Calculated properties

[PET-MAD-S 1.6 (machine-learned potential)] monoclinic Al2Pd5 (C2/c): bulk modulus = 140 GPa
[r2SCAN+D3(BJ)] TiTe (P4/nmm), neutral Ti-on-Te antisite, 32-atom cell: density of states within about 0.4 eV of the Fermi level = 0.699 states/eV per atom
[DFT-HSE06] tetragonal ordered Mg0.5Zn0.5SiP2 (I-4), gold substitutional on zinc, on 1 of 5 sublattice sites: computed widest gap near the Fermi level = 1.039 eV, computed gap between filled and empty levels = 0.412 eV, net spin moment of the cell = 1 μB, largest spin moment on one atom = 0.175 μB
[TM] orthorhombic AlGa3Sc2N6(010) surface (Cmmm), slab thickness = 19.2 Å: electron affinity = 3.23 eV
[PBEsol+DMFT] alpha-iron(II) sulfate (Cmcm), neutral oxygen vacancy (2-fold site), 36 atoms/cell: largest lasting moment of a d shell in the paramagnet = 3.883 μB, largest instantaneous moment of a d shell = 3.899 μB
[SOGGA] orthorhombic ordered Zr0.4Ti0.6C(001) surface (Immm), slab thickness = 7.9 Å: density of states within about 0.2 eV of the Fermi level = 0.372 states/eV per atom
[DFT-PBEsol] trigonal AlIn2PAs2(10-10) surface (P-3m1), slab thickness = 13.4 Å: density of states within about 0.2 eV of the Fermi level = 0.274 states/eV per atom
[DFT (LDA)] hexagonal InCuCa(10-10) surface (P-62m), slab thickness = 12.7 Å (remark: doubtful: it includes the strain energy of another functional's geometry): surface energy = 1.05 J/m2